r2SCAN predicts that Sc<sub>2</sub>ZnSnO<sub>6</sub> (space group No. 146) (+2% [0001] uniaxial strain) has a static ε<sub>r</sub> of 17.6. r2SCAN predicts that lithium niobate-type ZnGeO<sub>3</sub> (+2% [11-20] uniaxial strain) has a static ε<sub>r</sub> of 18.9. PBEsol gives ZnBeSe<sub>2</sub> (space group No. 122) a static ε<sub>r</sub> of 9.2. PBEsol gives FrAt (space group No. 221) a static ε<sub>r</sub> of 8.2.